Calculated properties

* TlCrO4Br (C2/m): r²SCAN volume 18.9 Å³/atom
* CuTi2 (No. 63): r²SCAN nearest neighbours (Ti–Cu) 2.62 Å, nearest neighbours (Ti–Ti) 2.78 Å
* Al3B4CaO12 (No. 155): r²SCAN energy above hull 44 meV/atom, cohesive energy 6.47 eV/atom, density 3.25 g/cm³
* F6FeIn2Na (No. 225): r2SCAN+U formation energy -2.39 eV/atom
* GaPt6V (No. 123): r²SCAN states at Fermi level with spin-orbit coupling 0.58 per eV per atom
* ScNb5 (Cmmm): r²SCAN interband ε2 (0.5 eV) 144, interband ε2 (0.75 eV) 87, interband ε2 (1 eV) 57, interband ε2 (1.25 eV) 41, interband ε2 (1.5 eV) 24, interband ε2 (2 eV) 15
* Br6Cs2KSb (No. 14): r2SCAN+rVV10 formation energy -1.52 eV/atom
* AuPt6Zn (No. 123): r²SCAN mean Bader charge (Pt) -0.15 e, mean Bader charge (Au) 0.06 e, mean Bader charge (Zn) 0.83 e